First-principles data

## LiAuSn2 (space group P-3m1), -1.5% uniaxial strain along [0001], other dimensions held
PBEsol results
remark: doubtful
ΔE vs. the undeformed cell: 1.134 meV/atom

## Hg2Zn2Se3Te (space group Pm), uniaxial [100] strain of +2.4%, laterally clamped
PBEsol results
ΔE vs. the undeformed cell: 4.663 meV/atom
uniaxial tensile stress (negative in compression): 2.292 GPa

## InSc3Y3N7 (space group R3m), uniaxial [0001] strain of +3%, laterally clamped
PET-OMat-S (machine-learned potential) results
ΔE vs. the undeformed cell: 12.00 meV/atom
uniaxial tensile stress (negative in compression): 9.763 GPa

## GaInO3 II, uniaxial strain ε = +0.5% along [0001]
PBE results
ΔE vs. the undeformed cell: 0.176 meV/atom
uniaxial tensile stress (negative in compression): 1.013 GPa